compound	case	functional	remark	result
clean Ru(0001) surface	surface Ru atom (bonded to 9 Ru, and to C of the adsorbate; 0.1 Å above the adsorbate-free surface's top heavy atom; one of 2 alike) beside intact adsorbed CH2, coverage 0.99 per nm²	r2SCAN ΔSCF on r2SCAN+rVV10 geometries	-	Ru 3d5/2 binding energy (referenced to the Fermi level, calibrated to one measured line) 279.76 eV; binding energy offset of the ruthenium 3d5/2 photoemission peak from the substrate's own peak -0.24 eV; Ru 3d5/2 XPS shift due to initial-state effects, measured from the substrate's own peak -0.18 eV; core-hole screening contribution to the Ru 3d5/2 BE shift relative to the substrate signal -0.06 eV
clean RuAl(110)	surface Ru atom (bonded to 6 Al and 4 Ru, and to 3 C of the adsorbate; 0.2 Å above the adsorbate-free surface's top heavy atom) beside reacted MgCp2 (split into C5H5Mg (on Al and Ru) and C5H5 (on Ru)), coverage 1.00 per nm²	PBEsol ΔSCF on r2SCAN+rVV10 geometries	its lab check passed, but had no case like this; its calibration, in a metal, may not carry over; other products may be lower	Ru 3d5/2 binding energy (referenced to the Fermi level, calibrated to one measured line) 279.29 eV